Simulation summary

## amorphous gallium zinc oxide with an atomic Ga:Zn ratio of 2:1, O atom (bonded to 2 Ga and 1 Zn; 3.21 Å from the defect) at an O vacancy (charge 0; the missing O was bonded to 3 Ga; nearest metals Ga at 1.3 Å, Ga at 1.8 Å, Ga at 2.9 Å, Zn at 3.4 Å and Ga at 3.5 Å)
HSE06 on r2SCAN geometries results
remark: such values missed their lab check; a learned potential made the glass; includes a lasting rearrangement of the glass
¹⁷O NMR quadrupolar coupling parameter C_Q: 5.91 MHz

## monoclinic Ga2O3, Ga-site Tc, charge +2, spin 1, on the Ga site with 6 O at a mean 2.00 Å, about C1 symmetry, nucleus: Ga with 6 O at 1.91 to 2.16 Å, 3.14 Å from the atom with the most spin
HSE06 results
⁶⁹Ga quadrupolar coupling constant CQ: 14.0 MHz
η_EFG: 0.83
Voronoi spin population of the atom: 0.008 electrons
s-orbital spin population in the atom's PAW sphere: 0.005 electrons
l = 1 component of the spin population in the atom's PAW sphere: 0.004 electrons
d-projected spin magnetization within the atom's PAW sphere: 0.001 electrons

## orthorhombic RhSi (space group Pnma), vacancy-assisted hafnium migration, on Rh's site, paired with a vacancy of Rh, axes b < a < c, rich limits set by the pure elements or spontaneous vacancies, ignoring other compounds
PBEsol on r2SCAN geometries results
remark: the same calculation in r2SCAN missed its lab check; may not be converged with the cell's size; an upper bound; diffusion in real samples may be far faster
activation energy of diffusion with equilibrium vacancies, Rh-rich: 5.34 eV
activation energy of diffusion with equilibrium vacancies, Si-rich: 3.57 eV

## α-Al2O3 (space group R-3c), N on O's site next to interstitial Cu, charge +1, C1 symmetry, atom: the defect's N, with 4 Al and 1 Cu as neighbours
r2SCAN results
on-site force constant along the stiffest axis (all other atoms fixed): 28.3 eV/Å²
self-force constant along the middle principal axis with the rest of the lattice frozen: 25.3 eV/Å²
on-site force constant along the softest direction (all other atoms fixed): 18.1 eV/Å²

## single Ar atom inserted into amorphous TiN, in one cell, at the most stable site, with nearby atoms Ti 2.44, Ti 2.61, Ti 2.64, N 2.69 Å away, without zero-point energy
r2SCAN results
remark: not checked against measurements; the glass itself settled at a site, which makes this unsure; a most stable site has a host atom moved to another place, and a lower one may have been missed; a learned potential made the glass
ΔE_sol,min per atom (Ar gas reference): 2.23 eV

## single interstitial Sn atom in a-NbN, relaxed from the largest voids, mean over sites
r2SCAN results
remark: a learned potential made the glass
Bader charge of Sn at the saddle point of the lowest-barrier hop: 0.23 e
Bader atomic volume of Sn at the saddle point of the lowest-barrier jump: 20.6 Å³
Sn magnetic moment at the saddle point of the easiest hop: 0 μ_B
nearest-neighbor distance of Sn at the saddle point of the lowest-barrier hop: 2.25 Å

## B4 ZnO, sulfur–vacancy complex (SO–VZn), charge +1, spin 1/2, about C1 symmetry, nucleus: O with 3 Zn at 1.94 to 1.96 Å, 2.44 Å from the atom with the most spin
PBEsol on HSE06 geometries results
¹⁷O Fermi contact term: -80.3 MHz
electron–nuclear dipolar coupling constant T for ¹⁷O (A∥ = A_iso + 2T): -37.5 MHz
electric quadrupole interaction constant eQV_zz/h of O-17: -2.35 MHz
Voronoi spin population of the atom: 0.245 electrons

## interstitial O near the interface of amorphous HfO2 on monolayer WSe2, 0.2 Å into the monolayer WSe2 from interface 1, bonded to 1 Hf + 1 Se at charge 0, bonded to 3 Hf at charge -2
HSE06+D3(BJ) results
remark: one site in one model; one charge is only metastable; the defect moves or rebonds away from this site; not converged with the cell's size; its depth differs with its charge; this method missed its lab check; includes rebonding
offset ΔQ of the potential energy minima in the configuration coordinate diagram, 0/-2: 28.7 amu^½ Å